Calculated properties

Calculations on the reaction O-H* + In(NMe2)3 → O-In(NMe2)2* + HNMe2 (first ligand exchange) on amorphous InGaZnO4 with 6.9 OH per nm² (1.16 nm² cell) with r2SCAN+rVV10 (remark: one patch of a glass that a learned potential made) yield a TS bond length of the new H-N bond of 1.39 Å, a TS bond length of the new In-O bond of 3.59 Å, a TS bond length of the scissile O-H bond of 1.13 Å and a TS bond length of the scissile In-N bond of 2.12 Å.

With r2SCAN+rVV10, we obtain for the reaction N-H* + ZrCp(NMe2)3 → N-Zr(C5H5)(NMe2)2* + HNMe2 (first ligand exchange) on 2×1-reconstructed silicon (100) surface with each dimer capped by one NH₂ and one H, every NH₂ at the same end along the row (1.18 nm² cell) a TS bond length of the new H-N bond of 1.35 Å, a TS bond length of the new Zr-N bond of 2.43 Å, a TS bond length of the scissile N-H bond of 1.25 Å, a TS bond length of the scissile Zr-N bond of 2.32 Å and a lower limit of the transition-state imaginary vibrational frequency of 1085 cm-1.